Calculated properties

* cubic pyrochlore Ca2Ta2O7, Ga(i) defect: r2SCAN, against HSE06's band edges ionization energy of the deepest defect level, measured from the nearer band edge 0.80 eV